Calculated properties

crystal	space group	functional	refractive index perpendicular to the c axis at 589 nm	n (E ∥ c, λ = 589 nm)
lanthanum zinc zirconium oxide La2ZnZrO6	R-3	r2SCAN shifted to the HSE06 gap	2.12	2.03
cesium bismuth oxide CsBiO3	R-3	r2SCAN shifted to the HSE06 gap	2.13	2.04